Within DFT (r2SCAN), Ce2CdN2Se2 (P42/nmc) is found to have a magnetization M of 0.00 μB per atom.
SbTe (P-3m1) was studied in rev-vdW-DF2, where its magnetization M equals 0.00 μB per atom.